Computed values

Compound, Case, Method, Remark, Thermochemical threshold energy at 0 K [eV]
gas-phase dissociative ionization e⁻ + Hf(OiPr)2 → Hf(OiPr) + OiPr⁺ (rearranged) + 2 e⁻, -, PBE0-D3(BJ)//ωB97X-D3(BJ), not checked against measurements, 10.72
gas-phase ion-pair formation e⁻ + Mo(MeCp)(CO) → Mo(CO)⁺ + MeCp⁻ + e⁻, -, B2GP-PLYP-D3(BJ)//ωB97X-D3(BJ), not checked against measurements; a ground state's spin is unsure; spin-contaminated, 9.12
gas-phase DEA reaction SiFI + e⁻ → SiF⁻ + I, -, CCSD(T)//ωB97X-D3(BJ), not checked against measurements, 2.19
gas-phase reaction e + Ta(NH₂)₅ → NH₂⁺ + Ta(NH₂)₄ + 2e, -, B2GP-PLYP-D3(BJ)//ωB97X-D3(BJ), not checked against measurements, 14.73
gas-phase dissociative electron attachment e⁻ + AlMe3(NHMe2) → AlMe2(NHMe2) + CH3⁻, -, ωB97M-V//ωB97X-D3(BJ), not checked against measurements, 3.77
gas-phase DEA reaction HfF₂Cl + e⁻ → HfF₂⁻ + Cl, -, CCSD(T)//ωB97X-D3(BJ), not checked against measurements, 4.14
the gas-phase dissociative ionization e⁻ + MoO2Cl(OH) → MoOCl(OH) + O⁺ + 2 e⁻, -, CCSD(T)//ωB97X-D3(BJ), not checked against measurements; a large triples correction, 19.87
gas-phase DEA reaction IrH(CO)₄ + e⁻ → Ir(CO)₄⁻ + H, -, B2GP-PLYP-D3(BJ)//ωB97X-D3(BJ), not checked against measurements, -0.05
gas-phase dissociative electron attachment e⁻ + HfCpBr3 → HfCpBr2 + Br⁻, -, r²SCAN-D4//ωB97X-D3(BJ), not checked against measurements, 1.02
gas-phase DEA reaction GaClI₂ + e⁻ → GaI₂⁻ + Cl, -, r²SCAN-D4//ωB97X-D3(BJ), not checked against measurements, 0.90
gas-phase reaction e + Ni(CO)(PH₃) → PH₃⁺ + Ni(CO) + 2e, -, CCSD(T)//ωB97X-D3(BJ), not checked against measurements; some of this molecule's thresholds have a large triples correction, 11.36
gas-phase dissociative ionization e⁻ + C5Me5 → C9H12 (SMILES CC1=C(C)C(C)=C(C)[C]1) + CH3⁺ + 2 e⁻, parent molecule: pentamethylcyclopentadienyl radical, CCSD(T)//ωB97X-D3(BJ), not checked against measurements, 14.27
the gas-phase dissociative electron attachment e⁻ + NbOF2 → NbOF⁻ + F, -, B2GP-PLYP-D3(BJ)//ωB97X-D3(BJ), not checked against measurements; a ground state's spin is unsure, 5.05
gas-phase dissociative ionization e⁻ + GeCl3(NMe2) → GeCl3⁺ + NMe2 + 2 e⁻, -, PBE0-D3(BJ)//ωB97X-D3(BJ), not checked against measurements, 11.44
the gas-phase dissociative ionization e⁻ + HfCpCl3 → HfCl3 + Cp⁺ + 2 e⁻, -, ωB97M-V//ωB97X-D3(BJ), not checked against measurements, 12.87
gas-phase dissociative ionization e⁻ + SiH2(OSiMe3) → SiH(OSiMe3)⁺ + H + 2 e⁻, -, B2GP-PLYP-D3(BJ)//ωB97X-D3(BJ), not checked against measurements, 10.27